crystal, system, method, remark, stable charge across the gap of β-Ga2O3 [e]
interstitial hydrogen near the interface of amorphous Al2O3 on (-201) β-Ga2O3, "0.2 Å into the β-Ga2O3 from interface 1, bonded to 1 O at charge +1, bonded to 3 Al at charge -1", HSE06, one site in one model; shallow levels aren't counted; includes a wider rearrangement of the stack, 1